alpha-gallium oxide (space group R-3c), gallium-site lithium by DD-RSH-CAM -> distance from the Li atom to its nearest neighbour, O (charge +3) 1.78 Å, displacement of the Li atom from the lattice site (charge +3) 0.57 Å, distance from the Li atom to its nearest neighbour, O (charge 0) 1.89 Å, displacement of the Li atom from the lattice site (charge 0) 0.31 Å, distance from the Li atom to its nearest neighbour, O (charge -2) 1.99 Å, displacement of the Li atom from the lattice site (charge -2) 0.11 Å